First-principles data

Ge (germanium), Si–Si defect pair (SiGe–SiGe), in the 0 charge state with D3d point symmetry, at the experimental lattice by RPBE -> Si–Si bond length at the defect (64-site supercell, single k-point) 2.360 Å